Calculated properties

Cl1 I2 Li3 (Imm2), ε_biax = +0.75% in the (001) plane; DFT-PBEsol; atomic volume: 27.5 Å³ per atom
S8 Sn1 V1 W1 Zr1 (P-1); SevenNet-l3i5 (machine-learned potential); atomic volume: 21.7 Å³ per atom
hafnium zirconium niobium nitride (HfZr₂NbN₄) (I4/mmm); DFT-r2SCAN; atomic volume: 11.6 Å³ per atom
half-Heusler TaRuSb, uniaxial [001] strain of +2.4%; PET-OMAD-S (machine-learned potential); atomic volume: 19.3 Å³ per atom
intermetallic FeRh₂In (P4/mmm); DFT-HSE06; atomic volume: 15.0 Å³ per atom
intermetallic Nb₃Bi (Pm-3n); SCAN+rVV10; atomic volume: 18.8 Å³ per atom
Pb7C3 (Imm2); PET-OMat-S (machine-learned potential); atomic volume: 27.0 Å³ per atom
intermetallic Pt₂CuGa (Pmmm); r2SCAN+SOC; atomic volume: 13.9 Å³ per atom